compound & theory & remark & migration barrier of the pair of substitutional Zr and a vacancy on Ru sites [eV] \\
\hline
Zr diffusion in bulk Ru & DFT-r2SCAN & this method missed its lab check & 2.35 \\